DFT results

PET-OMAD-S (machine-learned potential) run on Rh3Zn2Sb in P-3m1 finished: shear modulus (VRH average) = 47.02 GPa, Young's modulus E in the Hill approximation = 129.7 GPa, C11 = 271.6 GPa, C12 = 142.6 GPa, C13 = 121.4 GPa, C33 = 294.0 GPa
PET-OMat-S (machine-learned potential) run on MgHg2ZnSe4 in #121 finished: shear modulus (VRH average) = 17.25 GPa, Young's modulus E in the Hill approximation = 45.89 GPa, C11 = 59.48 GPa, C12 = 38.33 GPa, C13 = 38.37 GPa, C33 = 56.89 GPa
MACE-MPA-0 (machine-learned potential) run on Ta3NbNi4 in I4mm finished: shear modulus (VRH average) = 61.88 GPa, Young's modulus E in the Hill approximation = 164.2 GPa, maximum zone-centre vibrational frequency of the computational cell = 154.3 cm⁻¹, E_mix (ref. TaNi and NbNi, both P4/nmm) = -5.473 meV per atom, Poisson's ratio (Voigt–Reuss–Hill average) = 0.327, isotropic aggregate V_P = 4.396 km s⁻¹
MACE-MPA-0 (machine-learned potential) run on La2YLuO6 in #146 finished: shear modulus (VRH average) = 49.38 GPa, Young's modulus E in the Hill approximation = 130.1 GPa, maximum zone-centre vibrational frequency of the computational cell = 536.0 cm⁻¹, E_mix (ref. LaLuO3 and LaYO3, both R-3) = 1.323 meV per atom, Poisson's ratio (Voigt–Reuss–Hill average) = 0.318, isotropic aggregate V_P = 5.275 km s⁻¹
r2SCAN run on Pb6S2TeSe3 in Cm finished: shear modulus (VRH average) = 25.35 GPa, Young's modulus E in the Hill approximation = 63.45 GPa, maximum zone-centre vibrational frequency of the computational cell = 196.7 cm⁻¹, E_mix (ref. Pb3STe2 and Pb3SSe2, both P-3m1) = 6.469 meV per atom, Poisson's ratio (Voigt–Reuss–Hill average) = 0.251, isotropic aggregate V_P = 3.112 km s⁻¹
GFN1-xTB (tight binding) run on Ga2AlInP3As in #8 finished: shear modulus (VRH average) = 32.09 GPa, Young's modulus E in the Hill approximation = 83.49 GPa, Poisson's ratio (Voigt–Reuss–Hill average) = 0.301, empirical Vickers hardness estimate = 4.845 GPa, isotropic aggregate V_P = 5.271 km s⁻¹, aggregate shear-wave velocity V_S = 2.813 km s⁻¹
MACE-MPA-0 (machine-learned potential) run on K2PbSnGeSe4 in #8 finished: shear modulus (VRH average) = 7.54 GPa, Young's modulus E in the Hill approximation = 19.84 GPa, maximum zone-centre vibrational frequency of the computational cell = 204.3 cm⁻¹, E_mix (ref. K2PbSn2Se4 and K2PbGe2Se4, both C2/m) = 0.581 meV per atom, Poisson's ratio (Voigt–Reuss–Hill average) = 0.316, isotropic aggregate V_P = 2.443 km s⁻¹
PBEsol run on scheelite strontium tungstate finished: shear modulus (VRH average) = 31.87 GPa, Young's modulus E in the Hill approximation = 83.25 GPa, C11 = 119.8 GPa, C12 = 64.64 GPa, C13 = 44.22 GPa, C33 = 104.6 GPa
PET-OMat-S (machine-learned potential) run on RuFeIrSi in #216 finished: shear modulus (VRH average) = 88.17 GPa, Young's modulus E in the Hill approximation = 236.3 GPa, C11 = 358.4 GPa, C12 = 190.0 GPa, C44 = 90.92 GPa, Poisson's ratio (Voigt–Reuss–Hill average) = 0.340
PET-OMat-S (machine-learned potential) run on aluminum monotelluride in #225 finished: shear modulus (VRH average) = 28.63 GPa, Young's modulus E in the Hill approximation = 72.69 GPa, C11 = 93.73 GPa, C12 = 31.90 GPa, C44 = 27.21 GPa, Poisson's ratio (Voigt–Reuss–Hill average) = 0.269
MACE-MPA-0 (machine-learned potential) run on Ta2TiO6 in #136 finished: shear modulus (VRH average) = 76.79 GPa, Young's modulus E in the Hill approximation = 204.1 GPa, C11 = 266.1 GPa, C12 = 195.1 GPa, C13 = 146.5 GPa, C33 = 285.9 GPa
PET-OMat-S (machine-learned potential) run on Ti4SnC2Se in #187 finished: shear modulus (VRH average) = 99.45 GPa, Young's modulus E in the Hill approximation = 242.3 GPa, C11 = 264.8 GPa, C12 = 81.64 GPa, C13 = 76.90 GPa, C33 = 289.1 GPa
r2SCAN run on dicobalt boride in #139 (remark: doubtful: the cells may be in different spin or electronic states, so their differences needn't come from the stated change) finished: shear modulus (VRH average) = 55.80 GPa, Young's modulus E in the Hill approximation = 155.5 GPa
PBEsol run on Ca2LaInS4 in #10 finished: shear modulus (VRH average) = 25.21 GPa, Young's modulus E in the Hill approximation = 65.19 GPa, maximum zone-centre vibrational frequency of the computational cell = 255.8 cm⁻¹, Poisson's ratio (Voigt–Reuss–Hill average) = 0.293, isotropic aggregate V_P = 4.691 km s⁻¹, aggregate shear-wave velocity V_S = 2.539 km s⁻¹
EAM (force field) run on Ta5Mo2 in C2/m finished: shear modulus (VRH average) = 79.40 GPa, Young's modulus E in the Hill approximation = 211.2 GPa, Poisson's ratio (Voigt–Reuss–Hill average) = 0.330, isotropic aggregate V_P = 4.558 km s⁻¹, aggregate shear-wave velocity V_S = 2.296 km s⁻¹, Debye temperature from elastic wave velocities = 296.5 K
PET-OMat-S (machine-learned potential) run on MgHfSb in #69 finished: shear modulus (VRH average) = 33.25 GPa, Young's modulus E in the Hill approximation = 86.43 GPa, Poisson's ratio (Voigt–Reuss–Hill average) = 0.300, isotropic aggregate V_P = 3.875 km s⁻¹, aggregate shear-wave velocity V_S = 2.073 km s⁻¹, Debye temperature from elastic wave velocities = 241.6 K
SevenNet-l3i5 (machine-learned potential) run on TaNbW2 in #216 finished: shear modulus (VRH average) = 41.91 GPa, Young's modulus E in the Hill approximation = 118.9 GPa, C11 = 301.5 GPa, C12 = 213.2 GPa, C44 = 40.46 GPa, Poisson's ratio (Voigt–Reuss–Hill average) = 0.418
MACE-MPA-0 (machine-learned potential) run on Sn3As2S6 in #147 finished: shear modulus (VRH average) = 10.16 GPa, Young's modulus E in the Hill approximation = 27.48 GPa, C11 = 40.97 GPa, C12 = 25.87 GPa, C13 = 24.64 GPa, C33 = 48.26 GPa
PET-OMat-S (machine-learned potential) run on V2In in I4/mmm finished: shear modulus (VRH average) = 78.83 GPa, Young's modulus E in the Hill approximation = 195.9 GPa, Poisson's ratio (Voigt–Reuss–Hill average) = 0.242, isotropic aggregate V_P = 5.605 km s⁻¹, aggregate shear-wave velocity V_S = 3.268 km s⁻¹, Debye temperature from elastic wave velocities = 426.1 K
PBEsol run on SrBa2NSb in #123 finished: shear modulus (VRH average) = 30.89 GPa, Young's modulus E in the Hill approximation = 75.00 GPa, C11 = 85.62 GPa, C12 = 19.88 GPa, C13 = 22.56 GPa, C33 = 92.72 GPa
HSE06 run on Cs2ZnSnTe2Se2 in C2 finished: shear modulus (VRH average) = 8.32 GPa, Young's modulus E in the Hill approximation = 21.33 GPa, E_mix (ref. Cs2ZnSnTe4 and Cs2ZnSnSe4, both I-42m) = 12.82 meV per atom, Poisson's ratio (Voigt–Reuss–Hill average) = 0.282, isotropic aggregate V_P = 2.369 km s⁻¹, aggregate shear-wave velocity V_S = 1.306 km s⁻¹
PET-MAD-S 1.6 (machine-learned potential) run on LaRu2GeSi in I4mm finished: shear modulus (VRH average) = 43.64 GPa, Young's modulus E in the Hill approximation = 113.3 GPa, C11 = 178.0 GPa, C12 = 93.63 GPa, C13 = 71.20 GPa, C33 = 90.09 GPa
PBEsol run on In5AlP2As4 in #156 finished: shear modulus (VRH average) = 28.43 GPa, Young's modulus E in the Hill approximation = 73.76 GPa, C11 = 101.2 GPa, C12 = 45.39 GPa, C13 = 33.23 GPa
SevenNet-0 (machine-learned potential) run on RbLiSnCl6 in P312 finished: shear modulus (VRH average) = 6.14 GPa, Young's modulus E in the Hill approximation = 16.08 GPa, C11 = 27.25 GPa, C12 = 11.62 GPa, C13 = 9.17 GPa, C33 = 16.54 GPa